Simulation summary

Q: What does r²SCAN give for Rb2U3NpO12 in R-3m?
A: The mean atomic volume is 19.1 A^3/atom.

Task: estimate the r2SCAN+rVV10 result for CaYAgTe2Se in Cmcm.
Answer: silver electric field gradient (Vzz) 1.49 ×10²¹ V/m², EFG asymmetry (Ag) 0.37, calcium electric field gradient (Vzz) -1.00 ×10²¹ V/m², EFG asymmetry (Ca) 0.35, abs(CQ) for Ca 0.984 MHz and highest zero-field quadrupole resonance frequency of the Ca nuclei 0.208 MHz